DFT results

H2O2* → 2 OH* step on Mo(110) bearing an adlayer of 1.8 CH2CHCHCH2/nm², surface cell area 1.12 nm² by harmonic transition-state theory on rev-vdW-DF2 (remark: this method missed its lab check on clean surfaces' barriers; the layer has a lower arrangement that the search missed; a lower path, on which other bonds change too, may exist; no saddle, as the path falls straight to the products; may be too fast, as any rise to the separated fragments isn't counted; a reactant or product has no intact minimum) → log10 of the backward rate constant in s⁻¹ (300 °C, per site at unit coverages) -31.4
the reaction BH2F* → BH2* + F* on Pt(111) by harmonic transition-state theory on r2SCAN+rVV10//rev-vdW-DF2 (remark: the same calculation in rev-vdW-DF2 missed its lab check on barriers; only an estimate, as no saddle converged; a reactant or product has no intact minimum) → log10 of the backward rate constant in s⁻¹ (300 °C, per site at unit coverages) 11.9
step Ir(1,5-COD)(Cp)* + O* ⟶ Ir(cyclo[CCH2CH2CHCHCH2CH2CH])(Cp)* + OH* on the (211) surface of Ir, cod: 1,5-cyclooctadiene by harmonic transition-state theory on optB88-vdW//rev-vdW-DF2 (remark: the same calculation in rev-vdW-DF2 missed its lab check on barriers; the barrier may be far too high, as the path may not begin at the reactant's lowest pose) → log10 of the backward rate constant in s⁻¹ (300 °C, per site at unit coverages) -15.9
reaction Al(CH3)3* → Al(CH3)2* + CH3* on Al-terminated RuAl(100) precovered with 1.9 dmbd per nm², 1.61 nm² cell, dmbd: 2,3-dimethylbutadiene by harmonic transition-state theory on optB88-vdW//rev-vdW-DF2 (remark: the same calculation in rev-vdW-DF2 missed its lab check on clean surfaces' barriers; the program warned about an electronic state) → log10 of the backward rate constant in s⁻¹ (300 °C, per site at unit coverages) 2.2
NiCl2(ad) → NiCl(ad) + Cl(ad) on Ni/Si-terminated NiSi(111) precovered with 7.8 × 10¹⁴ Ni atoms/cm², surface cell area 1.16 nm² by harmonic transition-state theory on r2SCAN+rVV10//rev-vdW-DF2 (remark: the same calculation in rev-vdW-DF2 missed its lab check on clean surfaces' barriers; the barrier may be too high, as the path starts above the reactants' lowest state; the saddle has no imaginary mode on a rigid slab) → log10 of the backward rate constant in s⁻¹ (300 °C, per site at unit coverages) 8.0, log10 of the reaction probability per collision from the gas (300 °C) 0.0
reaction W(C6H6)2* → W(cyclo[CCHCHCHCHCH])(C6H6)* + H* on W(110) by harmonic transition-state theory on rev-vdW-DF2 (remark: this method missed its lab check on barriers; an adsorbate's ring lies on the surface, and has nearly left its metal) → log10 of the backward rate constant in s⁻¹ (300 °C, per site at unit coverages) -32.0
loss of one H atom from adsorbed HCOOH to the Ru(0001) surface, leaving HCOO* and H*, at a CH2CHCH2 precoverage of 2.9 per nm², surface cell area 1.02 nm² by harmonic transition-state theory on rev-vdW-DF2 (remark: this method missed its lab check on clean surfaces' barriers) → log10 of the backward rate constant in s⁻¹ (300 °C, per site at unit coverages) 1.9
reaction Rh(CH2CHCCH2)(Cp)* → Rh(Cp)* + CH2CHCCH2* on Rh(211) by harmonic transition-state theory on rev-vdW-DF2 (remark: this method missed its lab check on barriers; an adsorbate's ring lies on the surface, and has nearly left its metal) → log10 of the backward rate constant in s⁻¹ (300 °C, per site at unit coverages) 10.9
surface reaction Si2H6(ads) → 2 SiH3(ads) on Si-terminated tetragonal WSi2(112) with 18.5 W per nm² coadsorbed, surface cell area 1.24 nm² by harmonic transition-state theory on optB88-vdW//rev-vdW-DF2 (remark: the same calculation in rev-vdW-DF2 missed its lab check on clean surfaces' barriers; an adsorbed state may be short-lived; the layer is metastable; only an estimate, as no saddle converged; may be too fast, as any rise to the separated fragments isn't counted; a reactant or product has no intact minimum) → log10 of the backward rate constant in s⁻¹ (300 °C, per site at unit coverages) -1.5
reaction MoH2Cp2* → MoHCp2* + H* on Si-terminated Mo5Si3(110) by harmonic transition-state theory on RPBE//rev-vdW-DF2 → log10 of the backward rate constant in s⁻¹ (300 °C, per site at unit coverages) 6.2, log10 of the reaction probability per collision from the gas (300 °C) -6.1
surface dissociation step HCN* + * → CH* + N* on Si/Ti-terminated Ti5Si3(0001) by harmonic transition-state theory on optB88-vdW//rev-vdW-DF2 (remark: the same calculation in rev-vdW-DF2 missed its lab check on barriers; the program warned about an electronic state; an adsorbed atom has sunk below the surface) → log10 of the backward rate constant in s⁻¹ (300 °C, per site at unit coverages) -20.8
the reaction Ti(HI)(NH)I3* → Ti(NH)I3* + HI* on N/Ti-terminated TiN(100) by harmonic transition-state theory on r2SCAN+rVV10//rev-vdW-DF2 (remark: the same calculation in rev-vdW-DF2 missed its lab check on barriers; a lower minimum than the products' lies just after the saddle) → log10 of the backward rate constant in s⁻¹ (300 °C, per site at unit coverages) 11.2
Al(CH3)3* → Al(CH3)2* + CH3* on I-precovered, Al-terminated Al3Ta(110) (5.7 I/nm²), surface cell area 1.4 nm² by harmonic transition-state theory on rev-vdW-DF2 (remark: this method missed its lab check on clean surfaces' barriers; an adsorbed state may be short-lived; the layer rearranges into a higher form than its reference, and a lower one may exist; only an estimate, as no saddle converged) → log10 of the backward rate constant in s⁻¹ (300 °C, per site at unit coverages) 7.1
Al(iPr-amd)(C2H5)2* → Al(C2H5)2* + iPr-amd* on NiAl(100) (Al-terminated), iPr-amd: N,N'-diisopropylacetamidinate by harmonic transition-state theory on RPBE//rev-vdW-DF2 → log10 of the backward rate constant in s⁻¹ (300 °C, per site at unit coverages) -4.9, log10 of the reaction probability per collision from the gas (300 °C) -16.4
Langmuir–Hinshelwood step Co(tmeda)Cl2* + Al* → Co(tmeda)Cl* + AlCl* on Co(0001), tmeda: tetramethylethylenediamine by harmonic transition-state theory on r2SCAN+rVV10//rev-vdW-DF2 (remark: the same calculation in rev-vdW-DF2 missed its lab check on barriers; a pose with a barely broken bond is lower; only an estimate, as no saddle converged) → log10 of the backward rate constant in s⁻¹ (300 °C, per site at unit coverages) 7.1
the reaction SiF4* → SiF3* + F* on Si-terminated Mo3Si(110) precovered with 14.8 Si per nm², 1.35 nm² cell by harmonic transition-state theory on rev-vdW-DF2 (remark: this method missed its lab check on clean surfaces' barriers; the surface itself rearranges; the layer rearranges into a higher form than its reference, and a lower one may exist; an adsorbed state may be short-lived; the layer has a lower arrangement that the search missed) → log10 of the backward rate constant in s⁻¹ (300 °C, per site at unit coverages) -1.1
the reaction SiH2Cl2* → SiHCl2* + H* on Si-terminated NiSi2(111) precovered with 1.7 PF3 per nm², 1.15 nm² cell by harmonic transition-state theory on RPBE//rev-vdW-DF2 (remark: an adsorbed state may be short-lived) → log10 of the backward rate constant in s⁻¹ (300 °C, per site at unit coverages) 1.2
the reaction NH3* + F* → NH2* + HF* on Al-terminated D023-ZrAl3(110) by harmonic transition-state theory on r2SCAN+rVV10//rev-vdW-DF2 (remark: the same calculation in rev-vdW-DF2 missed its lab check on barriers) → log10 of the backward rate constant in s⁻¹ (300 °C, per site at unit coverages) 6.8
the reaction SiH2Cl2* → SiHCl2* + H* on Co/Si-terminated CoSi(100) precovered with 0.6 iPr-dad per nm², 1.56 nm² cell, iPr-dad: 1,4-diisopropyl-1,4-diazabutadiene by harmonic transition-state theory on RPBE//rev-vdW-DF2 → log10 of the backward rate constant in s⁻¹ (300 °C, per site at unit coverages) 11.6, log10 of the reaction probability per collision from the gas (300 °C, if the layer doesn't block it) -0.1
reaction SiH2Cl2* → SiH2Cl* + Cl* on Ru/Si-terminated CsCl-type RuSi(110) precovered with 7.2 Cl per nm², surface cell area 0.97 nm² by harmonic transition-state theory on RPBE//rev-vdW-DF2 (remark: the saddle has no imaginary mode on a rigid slab; the surface itself rearranges; the layer rearranges into a higher form than its reference, and a lower one may exist; the saddle is mainly another motion than the bond's breaking) → log10 of the backward rate constant in s⁻¹ (300 °C, per site at unit coverages) 6.4, log10 of the reaction probability per collision from the gas (300 °C, if the layer doesn't block it) -20.9
decomposition of CH3C(C)NCCHN* to CH3C(C)NC* + HCN* on the (110) face of CoAl terminated by both aluminum and cobalt and carrying 14.3 Al adatoms per square nanometer, surface cell area 0.91 nm² by harmonic transition-state theory on RPBE//rev-vdW-DF2 (remark: the barrier may be too high, as the path starts above the reactants' lowest state; the surface itself rearranges; the barrier may be too low, as DFT didn't follow the whole path) → log10 of the backward rate constant in s⁻¹ (300 °C, per site at unit coverages) 4.2
reaction HfCp2Cl2* → Hf(cyclo[CCHCHCHCH])CpCl2* + H* on Si-terminated HfSi(210) (axes b < c < a) by harmonic transition-state theory on RPBE//rev-vdW-DF2 (remark: an adsorbate's ring lies on the surface, and has nearly left its metal) → log10 of the backward rate constant in s⁻¹ (300 °C, per site at unit coverages) 7.0